Computed values

* indium gallium oxide (amorphous, 1 In per 2 Ga), O atom (neighbours Ga at 1.85 Å (which has 4 O), Ga at 1.87 Å (4 O), In at 2.21 Å (5 O); 3.74 Å from the defect) at an O vacancy holding one H (charge +1; as H on metal; the missing O was bonded to 1 In and 2 Ga; nearest metals Ga at 1.8 Å, Ga at 1.9 Å, In at 2.1 Å, Ga at 3.0 Å and Ga at 3.3 Å): LAK ΔSCF on r²SCAN geometries (remark: not checked against measurements; a learned potential made the glass; without the cell's charged background, about 0.2 eV higher per unit of positive charge) core-level O 1s binding-energy shift (relative to its element's mean in the defect-free film) 0.39 eV
* all-amorphous Al2O3-on-SiO2 stack, O atom (bonded to 3 Al at 1.78 to 1.92 Å; 2.7 Å from the defect's centre; 0.5 Å into the amorphous Al2O3 from the interface) at interstitial O (charge -2; 0.4 Å into the amorphous SiO2 from the interface) in a stack: r²SCAN ΔSCF on HSE06 geometries (remark: atoms' shifts narrowly missed their lab check; one small model of the interface; includes a wider rearrangement of the stack; atoms move off their sites; a lower structure may be missing) core-level O 1s binding-energy shift (relative to the same atom without the defect) -1.94 eV